| compound | functional | size of the barrier's strain [%] |
|---|---|---|
| Al4PAs3 on Ga2In2PAs3 at +0% strain, cation first | DFT (PBEsol) | 3.48 |
| cation-first Mg2Cd2Se3Te/In2PAs heterojunction with As–Cd pairs at −0.6% substrate strain | DFT (PBEsol) | 2.88 |